Computed values

At the PET-OMat-S (machine-learned potential) level, FeZn2Al3Ga3 in P-62m (remark: doubtful: the cell and its end members may not have kept one structure) shows an energy of mixing from FeZn2Al6 and FeZn2Ga6 in the P-62m structure of -7.932 meV/atom.